DFT results

1. a-Al2O3 with OH coverage of 7.2 nm⁻², N atom (bonded to C and Mo; accepting an H bond from O; one of 2 alike) of intact adsorbed Mo(NtBu)2(NMe2)2, at a coverage of 0.45/nm²: PBEsol ΔSCF on r2SCAN+rVV10 geometries (remark: its lab check passed, but had no case like this; one small patch, and a learned potential made the glass; the surface is metastable, as it has a lower form; at best metastable, as a reacted form is lower; a bond of the surface opens) N 1s binding energy (referenced to the vacuum level of the adsorbate-free surface, calibrated to one measured line) 403.01 eV
2. the reaction CH3CH(CH3)OH* → CH3CH(CH3)O* + H* on Ir(111) precovered with 2.9 CH2CHCH2 per nm², 1.03 nm² cell: RPBE//rev-vdW-DF2 ΔEa,app (covered − clean), with gas-phase reference states 0.66 eV
3. bare (010)-oriented β-Ga2O3 surface, surface Ga atom (bonded to 3 O, and to Cl of the adsorbate; 0.1 Å above the adsorbate-free surface's top heavy atom; one of 2 alike) beside the adsorbed product of the step TiCl4 → TiCl3* + Cl*, at a coverage of 0.73/nm²: HSE06 ΔSCF on r2SCAN+rVV10 geometries (remark: its lab check passed, but had no case like this; the surface is metastable, as it has a lower form; its calibration, in a metal, may not carry over; the product may have lower forms) Ga 2p3/2 binding energy (referenced to the vacuum level of the adsorbate-free surface, calibrated to one measured line) 1123.28 eV
4. α-cristobalite SiO2(101) with 4.9 single silanols per nm², reaction O-SiMeCl2* + NH3 → O-SiMeCl(NH2)* + HCl (co-reactant's ligand exchange; following O-H* + SiMeCl3 → O-SiMeCl2* + HCl; the grafted Si is bonded to one O of the surface), 1.63 nm² cell: HSE06-D3(BJ)//r2SCAN+rVV10 (remark: not checked against measurements) energy of adsorption of the unreacted species (exothermic taken as negative) -0.72 eV, ΔE_rxn (separated reactants → separated products) 0.18 eV, energy of the separated products relative to the separated reactants for the best site identified 0.14 eV, reaction energy from isolated reactants to adsorbed products (before desorption) -0.28 eV, desorption energy of the gas-phase product 0.46 eV
5. amorphous Nb2O5, one N2 molecule, at one cell's bottleneck, in a ring of 6 Nb and 6 O atoms, centred 1.72 Å from the nearest atom of the undisturbed glass, closest contact N to O 2.41 Å: r2SCAN+rVV10 (remark: not checked against measurements; a learned potential made the glass) overall permeation barrier along the optimal minimum-energy path (MEP) through the glass, referenced to the isolated gas species 1.80 eV, ETS − E_min for diffusion (TS: highest point of the easiest path through the glass, min: lowest-energy site) 1.83 eV, ZPVE contribution to the permeation energy barrier 0.06 eV
6. the second transition state in the aqueous oxidation of the Si-C bond of Si(OH)2F-CH3 (a cluster model of a low-k organosilicate) by H2O2, 3 further explicit waters, etchant at 1 mol/L, multistep oxidation; at this point: C-O forms, Si-C breaks and O-O breaks: ωB97M-V/SMD//B3LYP-D4 (remark: probably too high, as this functional overestimates saddles with a long O-O bond) Si(central)–C(leaving) Wiberg index 0.55, intrinsic atomic orbital (IAO) charge on the Si center 1.87 e, intrinsic atomic orbital (IAO) charge of the departing carbon -0.80 e
7. amorphous InGaZnO_x (In/Ga/Zn molar ratio 2/3/1), Zn atom (bonded to 4 O; 3.25 Å from the defect) at an O vacancy holding one H (charge +1; as H on metal; the missing O was bonded to 3 In; nearest metals In at 2.0 Å, In at 2.1 Å, In at 2.4 Å, Ga at 3.1 Å and Zn at 3.3 Å): r2SCAN (remark: such values missed their lab check; a learned potential made the glass) zinc-67 quadrupolar coupling C_Q 26.3 MHz, η (EFG) 0.83
8. a-InGaO (In:Ga = 1:5), nearest metal to an H on metal at interstitial H (charge -1): r2SCAN ΔSCF (remark: not checked against measurements; a learned potential made the glass; without the cell's charged background, about 0.2 eV higher per unit of positive charge; some sites include a lasting rearrangement of the glass; most sites probably have a lower form) mean Ga 2p core-level binding-energy shift over 29 Ga sites (relative to the Ga mean in the defect-free film) -0.30 eV, Ga 2p binding energy minus its mean value in the defect-free film (minimum over 29 Ga sites) -0.64 eV, Ga 2p core-level shift (CLS) from the mean Ga 2p BE of the defect-free film, maximum across the 29 sites that are Ga 0.24 eV, relative Ga 2p binding energy (Ga mean in the defect-free film set to zero), mean across the 14 sites with 3 O + 1 H coordination -0.25 eV, relative Ga 2p binding energy (Ga mean in the defect-free film set to zero), mean across the 11 sites with 4 O + 1 H coordination -0.35 eV, relative Ga 2p binding energy (Ga mean in the defect-free film set to zero), mean across the 4 sites with 5 O + 1 H coordination -0.35 eV
9. β-Si3N4(0001) with 6.0 NH2 and 6.0 NH per nm², N atom (in a molecule with no bond to the surface; bonded to 2 C and Hf; one of 3 alike) of intact adsorbed HfCp(NMe2)3, coverage 0.67 per nm²: r2SCAN+rVV10 d_min(N–C) 1.44 Å, largest bond length d(N–C) 1.45 Å, bond distance R(N–Hf) 2.03 Å, height relative to the topmost heavy atom of the surface before adsorption 4.1 Å
10. (001)-oriented anatase TiO2 after surface hydroxylation (4.7 × 10¹⁴ terminal OH groups/cm²), surface Ti atom (bonded to 5 O, and to O of the adsorbate; 1.6 Å below the adsorbate-free surface's top heavy atom; Ti-O 1.69 to 2.60 Å, Ti-adsorbate O 2.02 Å) beside the adsorbed product of the step OH* + MeSO3H → O3SMe* + H2O, at a coverage of 0.78/nm²: PBEsol ΔSCF on r2SCAN+rVV10 geometries (remark: its lab check passed, but had no case like this; the real surface's full reconstruction is left out; its calibration, in a metal, may not carry over; the product may have lower forms; less sure for a transition metal in a compound) Ti 2p3/2 binding energy (referenced to the vacuum level of the adsorbate-free surface, calibrated to one measured line) 462.73 eV
11. reaction Al(EtCp)I* → AlI* + (EtCp)* on Al-terminated NiAl(100): RPBE//rev-vdW-DF2 (remark: this method puts whole depositions too far uphill; an adsorbate's ring lies on the surface, and has nearly left its metal) surface reaction energy ΔE, each adsorbate in its own cell -1.46 eV
12. intermediate of the gas-phase ligand exchange TaCp(CO)4 + AlH3 → TaH(CO)4 + AlH2Cp, singlet state, old and new bonds both present: ωB97X-D3(BJ) entropy relative to the separated reactants at 298 K and 1 bar -150.3 J/(mol K), Ta–Al distance for the extra bond between the two reactants 3.23 Å, Mayer bond order of the extra tantalum–aluminum bond connecting the two reactant fragments 0.22, total Hirshfeld charge of the reactant 1 fragment 0.13 e
13. ordered Hf0.5Zr0.5O2 [Pc], Si_{Hf}, spin magnetic moments of 1 and 0 μB in charge states -1 and -2, respectively: r2SCAN (remark: a lower electronic state was found; such energies were too low in their lab check) vertical defect-to-conduction-band transition energy, initial charge -2 1.37 eV
14. Si, Zn_{Si}–Cr_{i} complex, charge 0, spin 2, about Cs symmetry, nucleus: Cr with 1 Zn at 2.45 Å and 9 Si at 2.54 to 2.84 Å, part of the defect and with the most spin: DD-PBE0 on HSE06 geometries atomic spin population (Voronoi partitioning) 3.404 electrons
15. a-InGaO (In:Ga = 2:1), O atom (bonded to 3 In and 1 Ga; 3.99 Å from the defect) at an O vacancy (charge +2; the missing O was bonded to 2 In and 2 Ga; nearest metals Ga at 2.3 Å, Ga at 2.3 Å, In at 2.4 Å, In at 2.4 Å and In at 3.6 Å): LAK on r2SCAN geometries (remark: such values missed their lab check; a learned potential made the glass) C_Q (e²qQ/h) of ¹⁷O -2.58 MHz
16. 4H-SiC [P63mc], As on Si's site next to Mg on Si's site, 4H polytype, charge -1, C1 symmetry, local vibrational mode: the 5th highest of 5, mostly of atoms other than the defect's Mg, in a phonon gap: r2SCAN (remark: the structure may be metastable in r2SCAN) fraction of the mode's kinetic energy on a C atom 2.09 Å from the defect's Mg atom 0.69, fractional contribution of the defect's magnesium atom to the kinetic energy of the mode 0.09